Simulation summary

PBEsol gives a neutral vacant Zr site (Va(Zr)) (site 1 of 2) in Zr2MoN3 (space group C2/m) (36-atom supercell, referenced to the pure elements) a formation enthalpy of 3.90 eV.
r²SCAN+rVV10 gives a freestanding sheet of FeCoPI (space group Pmm2) (2 layers thick) a mean nearest-neighbour distance of 2.227 Å, a separation of the outermost nuclei along the surface normal of 8.108 Å and a mean interlayer distance of 5.412 Å.
r2SCAN gives ZrNb5C5 (space group P-1) a unit-cell parameter a of 4.536 Å, a lattice parameter b of 5.506 Å and a c of 6.345 Å.
BEEF-vdW gives a (0 1 0)-oriented Mg2Cu surface (space group Fddd) (6.7-Å-thick slab) a DOS within ~0.2 eV of EF of 0.523 states/eV per atom.
PBEsol predicts that a (1 0 0)-oriented Li2BaGeO4 surface (space group I-42m) (8.1-Å-thick slab) has a CBM depth below vacuum of 3.00 eV.
LDA predicts that a (1 1 0)-oriented BaZnIn4 surface (space group Cmcm) (4.5-Å-thick slab) has a DOS within ~0.2 eV of EF of 0.600 states/eV per atom.
optB88-vdW gives P-site Te (Te(P)) in MoPAs (space group C2/m) (substituted fraction x = 1/12) a DOS within ~0.4 eV of EF of 0.362 states/eV per atom.
PBEsol gives a neutral vacant Ca site (Va(Ca)) in Ca2PdH4 (space group I4/mmm) (35-atom supercell, referenced to the pure elements) a formation enthalpy of 5.90 eV.
SevenNet-l3i5 (machine-learned potential) gives a neutral Ca-on-W antisite (Ca(W)) in Sr2CaWN4 (space group Pmn21) (32-atom supercell, referenced to the pure elements) a formation enthalpy of 6.81 eV.
r2SCAN gives Hf-site Sn (Sn(Hf)) (site 4 of 5) in Hf5TiNbN7 (space group R3m) (6.67% Sn doping) a unit-cell parameter a of 3.180 Å, a c of 54.60 Å, an average bond length at the dopant site (6 nearest neighbors) of 2.386 Å and a change in cell volume per atom of 1.640 %.
r2SCAN gives Hf5PtZn4 (space group P4/mmm) a unit-cell parameter a of 3.314 Å, a c of 16.16 Å, a density of 12.62 g/cc, a mean nearest-neighbour distance of 2.839 Å and a separation of the closest pair of atoms of 2.830 Å.
r²SCANh predicts that O-site P (P(O)) in Eu2OI2 (space group Ibam) (substituted fraction x = 1/6) has a calculated largest eigenvalue gap in the neighborhood of the Fermi level of 0.648 eV, a calculated gap between the highest occupied and lowest unoccupied levels of 0.174 eV, a cell spin magnetic moment of 83 μ_B and a maximum spin magnetic moment on a single atom of 6.784 μ_B.
HSE06 gives a (1 0 0)-oriented CaFeO2Cl surface (space group C2/m) (9.4-Å-thick slab) (remark: not the ground state) a net spin moment of 0.80 Bohr magnetons per atom.
PBEsol predicts that a neutral vacant Sb site (Va(Sb)) (site 2 of 2) in In2PSb (space group Ima2) (32-atom supercell) has a calculated gap between the highest occupied and lowest unoccupied levels of 0.000 eV.
HISS predicts that CaAg2Sn2 (space group Fmmm) has a calculated Eg of 0.00 eV.
HISS predicts that Li3AcAsP (space group C2/m) has a directionally averaged hole effective mass (harmonic mean) of 0.370 m0, a VRH shear modulus G of 42.24 GPa, a Young's modulus (Voigt–Reuss–Hill average) of 101.0 GPa, a largest normal-mode wavenumber at the simulation cell's Brillouin-zone center of 424.5 cm^-1, a Poisson's ratio (Voigt–Reuss–Hill average) of 0.195 and a polycrystalline longitudinal sound velocity of 4.730 km/s.